Computed values

At the r2SCAN on HSE06 geometries level, Al on La's site next to Zr on La's site in hexagonal La2O3 [P-3m1] (charge 0, spin 1/2, about Cs symmetry, nucleus: La with 7 O at 2.37 to 2.78 Å, 6.43 Å from the atom with the most spin, mean of 2 alike) (remark: hardly checked against measurements for such a metal; this charge is never the stable one; the isotropic part lacks core polarization) shows an isotropic part of the ¹³⁹La hyperfine tensor of 8.74 MHz and an anisotropic HF constant b of ¹³⁹La (defined by A∥ = a + 2b) of -0.18 MHz.